First-principles data

(01-12) Mn3TeO6 surface (space group R-3, rhombohedral) | r2SCAN | surface energy σ 0.82 J m⁻²
In8Te (space group I4/mmm, tetragonal) | r2SCAN | density 7.02 g/cm3 | cohesive energy 2.39 eV atom⁻¹ | D(E_F) 0.46 per eV per atom
CuHg2BS4 (space group I-4, tetragonal) | HSE06 | calculated min. direct gap 1.25 eV
Sr3(SH)4S (space group P-3m1, trigonal) | r2SCAN+rVV10 | density 2.61 g/cm3 | energy above the convex hull of competing phases 57 meV/atom | cohesive energy 3.82 eV atom⁻¹
Ag2Al2Te3S (space group C2, monoclinic) | r2SCAN | κ_ph,a (300 K, r2SCAN BTE) 1.18 W m⁻¹ K⁻¹ | phonon thermal conductivity along b at room temperature from r²SCAN Boltzmann transport calculations 1.17 W m⁻¹ K⁻¹ | c-axis phonon thermal conductivity κ_ph at room temperature (Boltzmann transport equation, r²SCAN meta-GGA) 1.13 W m⁻¹ K⁻¹ | MFP below which phonons contribute 50% of κ_lat at room temperature (r²SCAN, BTE) 46.3 nm | isotopically pure average lattice thermal conductivity at room temperature (r2SCAN, BTE) 1.12 W m⁻¹ K⁻¹ | four-phonon scattering rate of heat-carrying phonons normalized to their total rate at room temperature (Boltzmann equation, r2SCAN functional) 21.6 %
Au4Al3 (space group I4/mmm, tetragonal) | r2SCAN | magnetization M 0.00 μB/atom
La4Zn2O (space group I4/mmm, tetragonal) | r2SCAN+rVV10 | cell volume per atom 26.6 Å^3/atom
SmP3O9 (space group C222_1, orthorhombic) | r2SCAN+rVV10 | bulk modulus B 82 GPa